copper (Cu) (Fm-3m, cubic), pair of substitutional Mo and Ti atoms on the Cu sublattice, 108-site supercell, 2.49 Å apart, on lattice sites 2.53 Å apart, sharing 4 host neighbours by r2SCAN => minimum Ti-Cu distance 2.57 Å, off-centre shift of titanium relative to its lattice site 0.03 Å